## MnCo2Ga8 (Cmmm)
DFT-r2SCAN results
near-Fermi-level density of states (DOS, window half-width ≈ 0.4 eV): 0.435 states/eV per atom
DOS spin polarization near EF: -11.77 %
largest local magnetic moment (spin contribution): 2.432 μB

## Ba4Pd3 (I-43d, #220), Au(Pd), 1/12 substitution
r2SCAN+rVV10 results
near-Fermi-level density of states (DOS, window half-width ≈ 0.4 eV): 0.565 states/eV per atom

## ordered Ta0.5Nb0.5W3 (P4/mmm, #123), V(W)^× (site 1 of 3), supercell of 32 atoms
DFT-PBEsol results
near-Fermi-level density of states (DOS, window half-width ≈ 0.4 eV): 0.597 states/eV per atom

## TiNb2Mo3 (P4/mmm)
DFT-HSE06 results
near-Fermi-level density of states (DOS, window half-width ≈ 0.4 eV): 0.915 states/eV per atom

## Zr5C3Sn2 (C2/m, #12), B(C) (site 2 of 2), 1/9 substitution
DFT-PBEsol results
near-Fermi-level density of states (DOS, window half-width ≈ 0.4 eV): 0.289 states/eV per atom

## barium disilicide (R-3m, #166), La(Ba), 1/8 substitution
BLYP results
remark: doubtful
near-Fermi-level density of states (DOS, window half-width ≈ 0.4 eV): 0.293 states/eV per atom

## Ti5Ge3N (P63/mcm), neutral Ti vacancy (8-fold site), 36-atom cell
DFT-HSE06 results
near-Fermi-level density of states (DOS, window half-width ≈ 0.4 eV): 0.439 states/eV per atom

## W2Mo4C5Si (P3m1), V substituting for W (6-fold site), 25% V
r2SCAN+SOC results
near-Fermi-level density of states (DOS, window half-width ≈ 0.4 eV): 0.373 states/eV per atom

## Hf3BSe3 (P21/m, #11), B(Se)^× (5-fold site), supercell of 28 atoms
DFT-PBEsol results
remark: doubtful: the average over energy may be far from the value at the Fermi level itself, and can even change the other way
near-Fermi-level density of states (DOS, window half-width ≈ 0.4 eV): 0.272 states/eV per atom

## In4SSe2Te3 (Cm, #8), Mg(In) (next to 5 Te), 1/12 substitution
DFT (LDA) results
near-Fermi-level density of states (DOS, window half-width ≈ 0.4 eV): 0.280 states/eV per atom

## In2BPAs2 (Imm2, #44), P(i)^×, supercell of 30 atoms
DFT-r2SCAN results
near-Fermi-level density of states (DOS, window half-width ≈ 0.4 eV): 0.102 states/eV per atom

## Ti2TaNbC3 (R3m), neutral Nb interstitial, 28-atom cell
DFT-HSE06 results
remark: doubtful: the cell, or its vacuum, may be too small for this result
near-Fermi-level density of states (DOS, window half-width ≈ 0.4 eV): 0.304 states/eV per atom